{"formula": "amorphous HfO₂ surface bearing 6.7 OH groups per nm²", "case": "diethylzinc adsorbed, simulation cell cross-section 1.19 nm²", "xc": "r²SCAN+rVV10", "remark": "one patch of a glass that a learned potential made", "shortest distance from the molecule's Zn to the surface's Hf [Å]": 3.29, "net Bader charge of the adsorbed molecule [e]": -0.04}